| Compound | Symmetry | System | Method | Remark | Result |
|---|---|---|---|---|---|
| a-InGaZnO₄ | - | O atom (bonded to 2 In and 1 Zn at 1.92 to 2.12 Å), sample 4, generated by quenching, no defect introduced | LAK on r2SCAN geometries | such values missed their lab check; a learned potential made the glass | quadrupole coupling C_Q of ¹⁷O 4.51 MHz |
| V_O near the SiO₂/Si₀.₇₅Ge₀.₂₅(001) interface, Si₀.₇₅Ge₀.₂₅ strained to Si | - | 3.0 Å deep in amorphous SiO₂ from interface 2, site coordinated to 2 Si, EF = 0 measured from the Si₀.₇₅Ge₀.₂₅ VBM, molecular O₂ reference | r2SCAN | one site in one model; not checked against measurements | formation energy (charge 0) 6.23 eV |
| polar orthorhombic (Pca21) Hf0.5Zr0.5O2 with Ce on 6.25% of the cation sites | - | (111) film at +3% biaxial strain, one quasi-random Hf15Zr15Ce2O64 cell, uniform polarization reversal with the polar and spacer layers swapping roles | LDA | not checked against measurements | energy of the reversed state relative to the start, with the dopants left in place 0.6 meV per formula unit; spontaneous polarization (half the charge switched along c) 45.8 μC/cm² |
| GeAsSe | Pnna, No. 52 | H_Se defect | r2SCAN+rVV10 | - | distance from the H atom to its nearest neighbour, Ge (charge +1) 1.55 Å; displacement of the H atom from the lattice site (charge +1) 0.85 Å; distance from the H atom to its nearest neighbour, Ge (charge 0) 1.65 Å; displacement of the H atom from the lattice site (charge 0) 0.83 Å; distance from the H atom to its nearest neighbour, Ge (charge -1) 1.56 Å; displacement of the H atom from the lattice site (charge -1) 0.90 Å |
| Cu(111) (clean surface) | - | HfCl4 adsorbed on a full inhibitor layer of butyl(dimethylamino)dimethylsilane (bound by SiMe2(nBu)(NMe2) → SiC8H20N* + ½ H2; 1.3 per nm²), less one molecule per cell,, in-plane cell area 1.48 nm² | transition-state theory on r2SCAN+rVV10 | not checked against measurements; with estimated vibrations | Arrhenius activation energy of molecular desorption (250 °C) 1.48 eV; log10 of the prefactor of molecular desorption in s⁻¹ (250 °C) 16.8; log10 of the rate constant of molecular desorption in s⁻¹ (150 °C) -0.8; log10 of the rate constant of molecular desorption in s⁻¹ (250 °C) 2.6; log10 of the rate constant of molecular desorption in s⁻¹ (350 °C) 4.9 |
| amorphous Si₂N₂O slab bearing NH₂ (1.7 nm⁻²), OH (3.4 nm⁻²) and NH (3.4 nm⁻²) | - | reaction Ge2H6 → Ge2H5* + H* (with the H going to the surface's N or O, opening one of the surface's Si-N bonds), in-plane cell area 1.18 nm² | HSE06-D3(BJ)//r2SCAN+rVV10 | r2SCAN+rVV10 missed its lab check on barriers; an unconfirmed saddle; its edge-sharing tetrahedra may be unusually reactive; one patch of a glass that a learned potential made; the saddle may be that of another motion; the slab has a lower form | activation barrier (from the adsorbed state) 1.62 eV; transition-state energy (relative to the separated reactants) 1.02 eV |
| W(NtBu)2(NMe2)2 adsorbed on β-Si3N4(0001) with 6.0 OH and 6.0 NH per nm² | - | adsorbed without dissociation, 0.67/nm² | r2SCAN+rVV10 | the surface is metastable, as it has a lower form | net Bader charge on the adsorbate 0.14 e; vacuum level shift on adsorption -1.46 eV |
| InGaZnO₄:Sb (R3m, 25% substitution on the Ga site, [Sb] = 3.1×10²¹ cm⁻³) | - | periodically doped crystal, Ga and Zn segregated by layer, neutral dopants, cell held at the pristine r2SCAN size and shape, no spin-orbit interaction | r2SCAN | not checked against measurements | calculated mean energy of the Sb s level in the gap (above the valence band edge) 1.59 eV; calculated bottom of the Sb s level in the gap (above the valence band edge) 0.920 eV; calculated top of the Sb s level in the gap (above the valence band edge) 1.85 eV; filling of the Sb s level in the gap 100 %; share on Sb of the Sb s level in the gap 31 % |
| Si–O bond cleavage in SiF₃-OSiH₃ (a cluster model of SiO₂) by NH₃ in aqueous solution | - | 3 additional explicit water molecules, 1 M etchant, associative pathway, not the lowest path found | DLPNO-CCSD(T)/CBS//B3LYP-D4 plus ωB97M-V/SMD solvation | this method missed its lab check; rough, as a constrained structure stands in for a saddle | Gibbs energy barrier at 25 °C (largest rise from the reactants or any minimum reached first) 74.0 kJ/mol |
| clean AlN(000-1)-2×2 with Al adatoms | - | reaction SiH4(g) → SiH3* + H* (dissociative adsorption; SiH3 goes to the Al adatom and H to the N rest atom) at an adatom and the nearest rest atom (bare Al and bare N), 1.00 nm² cell | ωB97M-V//r2SCAN+rVV10 | not checked against measurements | adsorption energy before reaction (negative if bound) -0.68 eV; reaction energy (from the separated reactants to the product) -2.66 eV; reaction energy (from the separated reactants to the product, at the best site found) -3.28 eV |
| monoclinic ZrO2 | P21/c | Re on Zr's site, net spin 2 μB at charge -1 and 1 μB at charge -2, in a metastable form at charge -1 | DD-r2SCAN | one charge is never the lowest (negative U); the spin is unsure | mass-weighted displacement ΔQ between the charge states (-1/-2) 3.50 amu^½ Å; largest displacement of an atom between the charge states (-1/-2) 0.27 Å |
| intermediate in the gas-phase protonolysis reaction RhCl(PF₃)₂ + N₂H₄ → Rh(NH₂NH)(PF₃)₂ + HCl | - | total spin 0, its only reacting bonds being the reactant-side H-N and the product-side Rh-N | r2SCAN-D4//ωB97X-D3(BJ) | not checked against measurements | enthalpy at 298 K relative to the separated reactants -67.9 kJ/mol |
| an isolated pair of neutral Cd and Tl atoms | - | lowest electronic state found, classical scattering by the repulsive part of the potential, Cd striking Tl at rest, by laboratory energy | scalar-relativistic r2SCAN | not checked against measurements | nuclear stopping cross section (at 155 eV) 416 eV Å²; nuclear stopping cross section (at 465 eV) 820 eV Å²; nuclear stopping cross section (at 1550 eV) 1570 eV Å²; nuclear stopping cross section (at 4650 eV) 2640 eV Å² |
| Ti₂PbC MAX phase | - | - | PBEsol | not checked against measurements | squared Drude plasma energy (along a) 25.0 eV²; squared Drude plasma energy (along c) 7.63 eV² |
| amorphous In-Zn mixed oxide with a molar In-to-Zn ratio of 1:5 | - | Zn atom (bonded to 4 O at 1.95 to 2.01 Å), sample 2, generated by quenching, no defect introduced | r2SCAN with semicore states | such values missed their lab check; a learned potential made the glass; the sign means little, as η is near 1 | quadrupole coupling C_Q of ⁶⁷Zn -18.2 MHz |
| vacuum-separated Hf₀.₅Zr₀.₅O₂ (110) slab containing 8 cation planes and constructed from the non-centrosymmetric orthorhombic structure (space group Pca2_1) | - | polar c axis, layer-by-layer Hf/Zr ordering, 1 adsorbed NH₃ per face per 37 Å² surface unit cell | r2SCAN+rVV10 | not checked against measurements | surface stress along the cell's 5.06 Å edge (positive if tensile) -2.10 N/m; surface stress perpendicular to the cell's 5.06 Å edge (positive if tensile) 0.49 N/m; magnitude of the shear surface stress along the cell's 5.06 Å edge 0.01 N/m |